DFT results

Ti-Ru-Al compound Ti5Ru6Al (Immm), V_Ru⁰ (next to 1 Al and 7 Ti), 24-atom host supercell, chemical potentials taken from the elemental phases by r²SCAN → ΔEf 3.26 eV
Pb2CdSeTe2 (110) (C2/m), t_film = 8.3 Å by HISS → E_vac − E_VBM 5.29 eV